Computed values

| Compound | System | Functional | Remark | Result |
|---|---|---|---|---|
| reaction Ru(CH3)Cp(CO)* → Ru(CH3)(Cp)* + CO* on Ru(0001) | - | r2SCAN+rVV10//rev-vdW-DF2 | this method puts whole depositions too far uphill | reaction energy (each species adsorbed separately) -0.34 eV |
| CC(O)CHCO(a) → CHC(C)O(a) + CO(a) on the molybdenum (111) surface | - | rev-vdW-DF2 | not checked against measurements | reaction energy (each species adsorbed separately) -0.12 eV |
| reaction Al(acac)(CH3)* → Al(acac)* + CH3* on Al-terminated RuAl(100) | acac: acetylacetonate | RPBE//rev-vdW-DF2 | this method puts whole depositions too far uphill | reaction energy (each species adsorbed separately) 0.78 eV |
| reaction (MeCp)* + O* → cyclo[C(CH2)CHCHCHCH]* + OH* on Rh(111) | - | r2SCAN+rVV10//rev-vdW-DF2 | not checked against measurements; the slab's lower magnetic state isn't used | reaction energy (each species adsorbed separately) -0.23 eV |
| *CH₃CN → *CH₂CN + *H over Co(0001) | - | RPBE//rev-vdW-DF2 | not checked against measurements | reaction energy (each species adsorbed separately) 0.56 eV |
| amorphous SiBCN with 8% H (modelled as Si28B24N54C8H10) | reaction Si-N + NH3 → Si-NH2 + H-N of one molecule with one Si-N bond, at one 1.75 Å bond picked as typical, with the attacked Si bonded to 4 N, and the leaving N to 3 Si at angles of 99° and 125° to the bond | rev-vdW-DF2 on r2SCAN+rVV10 geometries | the same calculation in r2SCAN+rVV10 missed its lab check on reaction energies; the glass is a bond-switching model; this glass's gap and easiest reactions may be those of defects; the attacked bond doesn't fully break; the search may have missed a lower form | reaction energy (from the free gas and the empty glass, negative if favourable) 3.64 eV |
| reaction Ta(CH3)* + H* → Ta* + CH4* on N-terminated ε-TaN(10-11) | - | r2SCAN+rVV10//rev-vdW-DF2 | this method puts whole depositions too far uphill | reaction energy (each species adsorbed separately) 1.44 eV |
| SiH₃SiH₂SiH₂* decomposition to SiH₃SiH₂* + SiH₂* on an Si-terminated MnP-type RhSi(011) slab with axes labelled so that b < a < c | - | rev-vdW-DF2 | not checked against measurements; an adsorbate has partly split | reaction energy (each species adsorbed separately) -0.65 eV |
| uncovered W(110) surface | reaction MoO2Cl2 → MoOCl2* + O* (dissociative adsorption), periodic surface cell, 1.13 nm² | RPBE//r2SCAN+rVV10 | not checked against measurements | reaction energy (from the separated reactants to the product) -2.90 eV |
| elementary step CH₂NH* + * → CH₂* + NH* on Si-terminated CoSi₂(111) | - | optB88-vdW//rev-vdW-DF2 | not checked against measurements | reaction energy (each species adsorbed separately) 0.25 eV |
| reaction Ti(N(CH3)2)Cl2* → TiCl2* + N(CH3)2* on Si/Ti-terminated C54-TiSi2(131) (axes a < b < c) | - | r2SCAN+rVV10//rev-vdW-DF2 | this method puts whole depositions too far uphill | reaction energy (each species adsorbed separately) 0.33 eV |
| bare Pt(111) | reaction MoCl5 → MoCl4* + Cl* at a full inhibitor layer of aniline (bound by aniline → aniline*; 1.8 per nm²), less one molecule per cell,, 1.67 nm² cell | rev-vdW-DF2//r2SCAN+rVV10 | not checked against measurements; its electronic state is in doubt | reaction energy (from the separated reactants to the adsorbed products) -3.10 eV |
| amorphous HfO2 with 6.7 OH per nm² | reaction O-H* + HfCpCl3 → O-HfCl3* + CpH (HfCpCl3 = trichloro(cyclopentadienyl)hafnium), 1.19 nm² cell | ωB97M-V//r2SCAN+rVV10 | not checked against measurements; one patch of a glass that a learned potential made | reaction energy (from the separated reactants to the adsorbed products) -1.81 eV; reaction energy (from the separated reactants to the separated products) -1.45 eV; desorption energy of the gaseous product 0.35 eV |
| amorphous TiO2 with 4.1 OH per nm² | reaction O-H* + Ru(EtCp)2 → O-Ru(EtCp)* + EtCpH (Ru(EtCp)2 = bis(ethylcyclopentadienyl)ruthenium) at a full inhibitor layer of bis(dimethylamino)dimethylsilane (bound by SiMe2(NMe2)2 + H* → SiC4H12N* + C2H7N; 2.0 per nm²), less one molecule per cell,, 1.46 nm² cell | optB88-vdW//r2SCAN+rVV10 | not checked against measurements; one patch of a glass that a learned potential made | reaction energy (from the separated reactants to the adsorbed products) -0.37 eV; reaction energy (from the separated reactants to the separated products) 1.28 eV |
| elementary step Al(CH₃)₂ClF* + * → Al(CH₃)ClF* + CH₃* on Al-terminated Al₃Ta(110) | - | r2SCAN+rVV10//rev-vdW-DF2 | this method puts whole depositions too far uphill | reaction energy (each species adsorbed separately) -0.25 eV |
| loss of one H atom from adsorbed CH₃CH₂CHC to the surface, forming CH₃CHCHC* and H*, on Al-terminated CuAl₂(001) (θ phase) | - | r2SCAN+rVV10//rev-vdW-DF2 | not checked against measurements | reaction energy (each species adsorbed separately) 0.36 eV |
| TiN(100) (clean surface) | reaction iPrOH → C3H7O* + H* (by C-H scission, on the surface's metal atoms; iPrOH = isopropanol), simulation cell cross-section 1.16 nm² | RPBE//r2SCAN+rVV10 | not checked against measurements | reaction energy (from the separated reactants to the adsorbed products, with the surface annealed) 0.94 eV |
| the reaction cyclo[CH(SiH)CHCHCHCH]* → (Cp)* + SiH* on Si-terminated hexagonal MoSi2(10-11) | - | rev-vdW-DF2 | not checked against measurements | reaction energy (each species adsorbed separately) 0.30 eV |
| dissociation of adsorbed cyclo[CH(SiH₂)CHCHCHCH] into adsorbed Cp and adsorbed SiH₂ on Ru/Si-terminated CsCl-type RuSi(110) | - | r2SCAN+rVV10//rev-vdW-DF2 | not checked against measurements | reaction energy (each species adsorbed separately) 0.68 eV |
| reaction Mo((CH3)3CN)2(N(CH3)2)* → Mo((CH3)3CN)2* + N(CH3)2* on Mo/N-terminated β-Mo2N(001) | - | optB88-vdW//rev-vdW-DF2 | this method puts whole depositions too far uphill; the program warned about an electronic state | reaction energy (each species adsorbed separately) -0.06 eV |
| hydroxylated monoclinic ZrO₂(1̄11) facet bearing 4.5 bridging OH groups per square nanometer | reaction O-H* + HfCp(NMe2)3 → O-Hf(NMe2)3* + CpH (HfCp(NMe2)3 = (cyclopentadienyl)tris(dimethylamido)hafnium), simulation cell cross-section 1.33 nm² | HSE06-D3(BJ)//r2SCAN+rVV10 | not checked against measurements; other bonds change too | reaction energy (from the separated reactants to the adsorbed products) -3.38 eV; reaction energy (from the separated reactants to the separated products) -2.70 eV; desorption energy of the gaseous product 0.69 eV |
| COOH(a) → CO(a) + OH(a) on the iridium (211) surface | - | optB88-vdW//rev-vdW-DF2 | not checked against measurements | reaction energy (each species adsorbed separately) -1.03 eV |
| amorphous SiO2 with 4.1 OH per nm² | reaction C5H13O3Si* + H* → C5H14O3Si at a full inhibitor layer of trimethoxy(propyl)silane (bound by Si(nPr)(OMe)3 + H* → SiC5H13O2* + CH4O; 2.8 per nm²), 1.45 nm² cell | rev-vdW-DF2//r2SCAN+rVV10 | r2SCAN+rVV10 missed its lab check on layers' densities and losses; one patch of a glass that a learned potential made; the slab has a lower form | reaction energy (to the adsorbed products) 2.40 eV; reaction energy (to the separated products) 3.32 eV; desorption energy of the gaseous product 0.92 eV |
| bare InN(101̄0) | reaction Si (adatom) + In (top layer) → Si (top layer) + In (adatom) (an adatom's exchange into the top layer), periodic surface cell, 1.61 nm² | HSE06-D3(BJ)//r2SCAN+rVV10 | not checked against measurements; a carrier lies partly on the slab's underside; its electronic state is in doubt | reaction energy -2.57 eV |